MgGe2O5 (space group P-1), at 600 K / r2SCAN / phonon frequency below which 50% of the heat is carried 92 cm⁻¹ / phonon frequency below which 90% of the heat is carried 300 cm⁻¹
Mn4RhS8 (space group C2/m), T/K = 600 / r2SCAN / phonon frequency below which 50% of the heat is carried 63 cm⁻¹ / phonon frequency below which 90% of the heat is carried 120 cm⁻¹
Mn3SiS2F6 (space group C2), T/K = 300 / r2SCAN+U / phonon frequency below which 50% of the heat is carried 62 cm⁻¹ / phonon frequency below which 90% of the heat is carried 281 cm⁻¹
InRuO4 (space group P21/c), T/K = 600 / r2SCAN / phonon frequency below which 50% of the heat is carried 71 cm⁻¹ / phonon frequency below which 90% of the heat is carried 215 cm⁻¹